Computed values

CdHClF2 (No. 11)
functional: r²SCAN+rVV10
m*_h,a: 0.77 m_0
m*_h,b: 2.4 m_0
effective hole mass along the ab-plane normal: 49 m_0